Compound, Space group, Theory, Minimum optical phonon frequency ω_min at the Γ point (imaginary modes negative) [1/cm]
MgCdZnSe₃, P3m1, DFT (PBEsol), 37.90